DFT results

Crystal & Space group & System & Method & Volume [Å³/atom] \\
\hline
cubic IrPS & P2_13, cubic & uniaxial strain ε = +2.4% along [001] & MS0 & 15.2 \\
tetragonal Ca4Cd & I4/m, tetragonal & - & DFT (PBEsol) & 35.2 \\
tetragonal Pb2TiNbO6 & P4/mmm, tetragonal & - & r²SCAN+rVV10+SOC & 12.7 \\
orthorhombic Ca3In2Ga & Cmmm, orthorhombic & - & DFT (PBEsol) & 26.1 \\
tetragonal Nb5Fe & P4/mmm, tetragonal & -0.8% (001) biaxial strain & r²SCAN+rVV10 & 16.7 \\
rhombohedral LaHfP2 & R-3m, rhombohedral & - & DFT (PBEsol) & 21.3 \\
tetragonal AgCd2AlTe4 & I-42m, tetragonal & +3% (001) biaxial strain & DFT (PBEsol) & 32.5 \\
cubic Na4Br3F & Pm-3m, cubic & - & PET-MAD-S 1.6 (machine-learned potential) & 23.6 \\